Calculated properties

Within rev-vdW-DF2, WTaSTe3 (P3m1, #156) is found to have a crystal density of 8.980 g/cm³, an average distance from each atom to its closest neighbor of 2.672 Å, a unit-cell parameter a of 3.491 Å, a lattice constant c of 13.66 Å and an average distance from the Ta site to its 6 nearest neighbors of 2.781 Å.
the Sr-Ni compound SrNi5 (P6/mmm, #191) was studied in PBE, where its average DOS within approximately ±0.2 eV of the Fermi level equals 1.214 states/eV per atom, its spin polarisation near the Fermi level equals -47.41 % and its largest local magnetic moment (spin contribution) equals 0.483 μB.
Within PBE, BiSb (R3m) is found to have a unit-cell parameter a of 4.487 Å, a lattice constant c of 11.83 Å, a crystal density of 7.988 g/cm³ and an average distance from each atom to its closest neighbor of 3.033 Å. Experiment gives BiSb (R-3m) a density of 8.392 g/cm³ (284.15 K, specific gravity of Bi-Sb alloy).
Al3P2As (Imm2, #44) was studied in PET-MAD-S 1.6 (machine-learned potential), where its arithmetic mean of the Voigt and Reuss shear moduli equals 45.00 GPa, its Young's modulus (Voigt–Reuss–Hill average) equals 112.5 GPa, its isotropic Poisson ratio (VRH) equals 0.250, its Vickers hardness (empirical model) equals 6.794 GPa, its polycrystalline longitudinal sound velocity equals 6.908 km/s and its transverse acoustic velocity vT in polycrystalline form equals 3.986 km/s.
Zn2HfSiO6 (R3, #146) was studied in HSE06@PBE, where its theoretical band gap equals 5.09 eV.
Within PBE, the Pt-Zn compound Pt2Zn3 (P63/mmc, #194) is found to have an average DOS within approximately ±0.2 eV of the Fermi level of 0.341 states/eV per atom.
beta-Ge3N4 (-1.2% biaxial strain in the (0001) plane) was studied in PBE, where its E(ε) − E(0) equals 4.476 meV atom⁻¹ and its avg. in-plane stress (+ = tension) equals -4.690 GPa.
Within PBEsol, ZnPbZr2S6 (zinc lead zirconium sulfide) (Pmm2, #25) is found to have a mh* (harmonic average over directions) of 0.740 m0.
Within LDA, Al2InGaO6 (aluminum indium gallium oxide) (R3, #146) (+2% biaxial strain in the (0001) plane) is found to have a theoretical direct gap Eg,dir of 2.537 eV.
LiYAgP2 (lithium yttrium silver phosphide) (Pmmm, #47) was studied in PET-MAD-S 1.6 (machine-learned potential) (remark: doubtful: it relaxed to a cell whose proportions differ from the given one's by over 8%), where its arithmetic mean of the Voigt and Reuss shear moduli equals 30.70 GPa, its Young's modulus (Voigt–Reuss–Hill average) equals 80.88 GPa, its isotropic Poisson ratio (VRH) equals 0.317, its polycrystalline longitudinal sound velocity equals 4.780 km/s, its transverse acoustic velocity vT in polycrystalline form equals 2.473 km/s and its Debye temperature derived from elastic moduli equals 317.0 K.
Within PBE, CdZnS2 (cadmium zinc sulfide) (P3m1, #156) (+4.5% biaxial strain in the (0001) plane, other dimensions held) (remark: doubtful) is found to have a mean electronic dielectric constant ε∞ of 6.263 and a zero-frequency electronic refractive index (directional average) of 2.503.
HfSnSiGeO8 (I-4m2, #119) was studied in HSE06@PBE, where its theoretical direct gap Eg,dir equals 4.356 eV.
W2S3Se (P-3m1) (-1.2% biaxial strain in the (0001) plane) was studied in GFN1-xTB (tight binding), where its volume equals 17.1 Å3/atom.
Within SevenNet-l3i5+D3(BJ) (machine-learned potential), Zn7S5Se2 (I-4m2) is found to have a ΔHf of -0.81 eV per atom.
GeSiC2 (R3m) (at 2 GPa) was studied in PBE+D3(BJ), where its volume equals 11.7 Å3/atom.
Within PET-OMat-S (machine-learned potential), rock-salt SrTe is found to have a volume of 38.0 Å3/atom.
Within LDA, hcp Ru (+2% biaxial strain in the (0001) plane) (remark: without LO-TO splitting) is found to have an ω_max(Γ) of 281 cm-1.
GaBO2Te (Cc, #9) was studied in PBEsol, where its unit-cell parameter a equals 7.587 Å, its b lattice parameter equals 9.304 Å, its lattice constant c equals 5.183 Å, its crystal density equals 5.361 g/cm³, its average distance from each atom to its closest neighbor equals 1.769 Å and its ∠(a, c) of the conventional cell equals 125.6 deg.
Hg2B (mercury boride) (P42/mnm, #136) was studied in PET-MAD-S 1.6 (machine-learned potential), where its lowest zone-center optical phonon frequency (negative if imaginary) equals -168.2 cm-1.
K2CaC2O6 (R-3m, #166) (-1.5% biaxial strain in the (0001) plane) was studied in PBE, where its E(ε) − E(0) equals 2.752 meV atom⁻¹ and its avg. in-plane stress (+ = tension) equals -1.868 GPa.
ReSSe (P-6m2, #187) was studied in PBE+D3(BJ), where its volume equals 17.9 Å3/atom.
Within AM05, Hg2SSe (P-4m2, #115) is found to have a ΔHf of -0.35 eV per atom.
NdPO4 (P6222, #180) was studied in PBE0, where its largest local magnetic moment (spin contribution) equals 2.830 μB.
the W-Ir-Pt compound W2IrPt (Pmm2, #25) was studied in PET-OMat-S (machine-learned potential), where its arithmetic mean of the Voigt and Reuss shear moduli equals 160.0 GPa, its Young's modulus (Voigt–Reuss–Hill average) equals 407.1 GPa, its isotropic Poisson ratio (VRH) equals 0.272, its polycrystalline longitudinal sound velocity equals 5.001 km/s, its transverse acoustic velocity vT in polycrystalline form equals 2.800 km/s and its Debye temperature derived from elastic moduli equals 373.3 K.